Computed values

GGA-PBEsol predicts that Fe4Sb4Se3S (P1) has an electron band mass of 0.86 m₀.